{"compound": "SrZrN2", "space_group": "I41/amd", "method": "r²SCAN + SOC", "spin-orbit-induced spin splitting in the valence band [meV]": 0.00, "valence-band spin-splitting constant [eV Å]": 0.00, "spin-orbit-induced spin splitting in the conduction band [meV]": 0.00, "k-linear conduction-band spin-splitting coefficient [eV Å]": 0.00}
{"compound": "CsPbInF6", "space_group": "Imma, orthorhombic", "method": "r²SCAN + SOC", "spin-orbit-induced spin splitting in the valence band [meV]": 0.00, "valence-band spin-splitting constant [eV Å]": 0.00, "spin-orbit-induced spin splitting in the conduction band [meV]": 0.00, "k-linear conduction-band spin-splitting coefficient [eV Å]": 0.00}
{"compound": "SrCd(OH)2Cl2", "space_group": "P3m1, trigonal", "method": "r²SCAN + SOC", "spin-orbit-induced spin splitting in the valence band [meV]": 0.00, "valence-band spin-splitting constant [eV Å]": 0.06, "spin-orbit-induced spin splitting in the conduction band [meV]": 0.00}
{"compound": "C10H15ClN4O2S", "space_group": "P-1, triclinic", "method": "r²SCAN + SOC", "spin-orbit-induced spin splitting in the valence band [meV]": 0.00, "valence-band spin-splitting constant [eV Å]": 0.00, "spin-orbit-induced spin splitting in the conduction band [meV]": 0.00, "k-linear conduction-band spin-splitting coefficient [eV Å]": 0.00}
{"compound": "galenobismutite (PbBi2S4)", "method": "r²SCAN + SOC", "spin-orbit-induced spin splitting in the valence band [meV]": 0.00, "valence-band spin-splitting constant [eV Å]": 0.00, "spin-orbit-induced spin splitting in the conduction band [meV]": 0.00, "k-linear conduction-band spin-splitting coefficient [eV Å]": 0.00}
{"compound": "tetragonal Zn3P2", "method": "r²SCAN + SOC", "spin-orbit-induced spin splitting in the valence band [meV]": 0.00, "valence-band spin-splitting constant [eV Å]": 0.00, "spin-orbit-induced spin splitting in the conduction band [meV]": 0.00, "k-linear conduction-band spin-splitting coefficient [eV Å]": 0.00}
{"compound": "C6H8ClN3O5", "space_group": "P-1, triclinic", "method": "r²SCAN + SOC", "spin-orbit-induced spin splitting in the valence band [meV]": 0.00, "valence-band spin-splitting constant [eV Å]": 0.00, "spin-orbit-induced spin splitting in the conduction band [meV]": 0.00, "k-linear conduction-band spin-splitting coefficient [eV Å]": 0.00}
{"compound": "K2Mg2Se2S", "space_group": "C2/m, monoclinic", "method": "r²SCAN + SOC", "spin-orbit-induced spin splitting in the valence band [meV]": 0.00, "valence-band spin-splitting constant [eV Å]": 0.00, "spin-orbit-induced spin splitting in the conduction band [meV]": 0.00, "k-linear conduction-band spin-splitting coefficient [eV Å]": 0.00}
{"compound": "Cs3La3CeS8", "space_group": "R-3m, rhombohedral", "method": "r²SCAN + SOC", "spin-orbit-induced spin splitting in the valence band [meV]": 0.00, "valence-band spin-splitting constant [eV Å]": 0.00, "spin-orbit-induced spin splitting in the conduction band [meV]": 0.00, "k-linear conduction-band spin-splitting coefficient [eV Å]": 0.00}
{"compound": "MgGeS3", "space_group": "P21/c", "method": "r²SCAN + SOC", "spin-orbit-induced spin splitting in the valence band [meV]": 0.00, "valence-band spin-splitting constant [eV Å]": 0.00, "spin-orbit-induced spin splitting in the conduction band [meV]": 0.00, "k-linear conduction-band spin-splitting coefficient [eV Å]": 0.00}
{"compound": "Hf2FePtSb2", "space_group": "I-42d, tetragonal", "method": "r²SCAN + SOC", "spin-orbit-induced spin splitting in the valence band [meV]": 10, "valence-band spin-splitting constant [eV Å]": 0.12, "spin-orbit-induced spin splitting in the conduction band [meV]": 0.00}
{"compound": "RbBaGaF6", "space_group": "P-31c, trigonal", "method": "r²SCAN + SOC", "spin-orbit-induced spin splitting in the valence band [meV]": 0.00, "valence-band spin-splitting constant [eV Å]": 0.00, "spin-orbit-induced spin splitting in the conduction band [meV]": 0.00, "k-linear conduction-band spin-splitting coefficient [eV Å]": 0.00}
{"compound": "RbK4CuAs2", "space_group": "P63/mmc, hexagonal", "method": "r²SCAN + SOC", "spin-orbit-induced spin splitting in the valence band [meV]": 0.00, "valence-band spin-splitting constant [eV Å]": 0.00, "spin-orbit-induced spin splitting in the conduction band [meV]": 0.00, "k-linear conduction-band spin-splitting coefficient [eV Å]": 0.00}
{"compound": "FrTl2F7", "space_group": "Cmmm", "method": "r²SCAN + SOC", "spin-orbit-induced spin splitting in the valence band [meV]": 0.00, "valence-band spin-splitting constant [eV Å]": 0.00, "spin-orbit-induced spin splitting in the conduction band [meV]": 0.00, "k-linear conduction-band spin-splitting coefficient [eV Å]": 0.00}
{"compound": "C9H12ClN3O3Zn", "space_group": "P-1", "method": "r²SCAN + SOC", "spin-orbit-induced spin splitting in the valence band [meV]": 0.00, "valence-band spin-splitting constant [eV Å]": 0.00, "spin-orbit-induced spin splitting in the conduction band [meV]": 0.00, "k-linear conduction-band spin-splitting coefficient [eV Å]": 0.00}
{"compound": "Cs2ZnZr2F12·6H2O", "space_group": "P21/c, monoclinic", "method": "r²SCAN + SOC", "spin-orbit-induced spin splitting in the valence band [meV]": 0.00, "valence-band spin-splitting constant [eV Å]": 0.00, "spin-orbit-induced spin splitting in the conduction band [meV]": 0.00, "k-linear conduction-band spin-splitting coefficient [eV Å]": 0.00}
{"compound": "AcI2F", "space_group": "R3m, rhombohedral", "method": "r²SCAN + SOC", "spin-orbit-induced spin splitting in the valence band [meV]": 0.00, "spin-orbit-induced spin splitting in the conduction band [meV]": 0.00}
{"compound": "C28H26Cu2N6S4", "space_group": "P-1, triclinic", "method": "r²SCAN + SOC", "spin-orbit-induced spin splitting in the valence band [meV]": 0.00, "valence-band spin-splitting constant [eV Å]": 0.00, "spin-orbit-induced spin splitting in the conduction band [meV]": 0.00, "k-linear conduction-band spin-splitting coefficient [eV Å]": 0.00}
{"compound": "RbCO3", "space_group": "C2/c", "method": "r²SCAN + SOC", "spin-orbit-induced spin splitting in the valence band [meV]": 0.00, "valence-band spin-splitting constant [eV Å]": 0.00, "spin-orbit-induced spin splitting in the conduction band [meV]": 0.00, "k-linear conduction-band spin-splitting coefficient [eV Å]": 0.00}
{"compound": "BiGaF6", "space_group": "R-3, rhombohedral", "method": "r²SCAN + SOC", "spin-orbit-induced spin splitting in the valence band [meV]": 0.00, "valence-band spin-splitting constant [eV Å]": 0.00, "spin-orbit-induced spin splitting in the conduction band [meV]": 0.00, "k-linear conduction-band spin-splitting coefficient [eV Å]": 0.00}
{"compound": "Ag2RhF5", "space_group": "Cmcm, orthorhombic", "method": "r²SCAN + SOC", "spin-orbit-induced spin splitting in the valence band [meV]": 0.00, "valence-band spin-splitting constant [eV Å]": 0.00, "spin-orbit-induced spin splitting in the conduction band [meV]": 0.00, "k-linear conduction-band spin-splitting coefficient [eV Å]": 0.00}
{"compound": "PbAl2(SeO3)4", "space_group": "P1", "method": "r²SCAN + SOC", "spin-orbit-induced spin splitting in the valence band [meV]": 0.00, "spin-orbit-induced spin splitting in the conduction band [meV]": 160}
{"compound": "BaHgCdBr6", "space_group": "P312", "method": "r²SCAN + SOC", "spin-orbit-induced spin splitting in the valence band [meV]": 29, "valence-band spin-splitting constant [eV Å]": 0.20, "spin-orbit-induced spin splitting in the conduction band [meV]": 0.00}
{"compound": "Rb2Tl2CdF6", "space_group": "C2/m, monoclinic", "method": "r²SCAN + SOC", "spin-orbit-induced spin splitting in the valence band [meV]": 0.00, "valence-band spin-splitting constant [eV Å]": 0.00, "spin-orbit-induced spin splitting in the conduction band [meV]": 0.00, "k-linear conduction-band spin-splitting coefficient [eV Å]": 0.00}